Simulation summary

HfZr₅RuS (P1, triclinic)
functional: HSE06 hybrid DFT
remark: doubtful: it includes the strain energy of another functional's geometry
ΔH_mix relative to Zr₆RuS (P-1) and Hf₆RuS (P-1): -5.572 meV atom⁻¹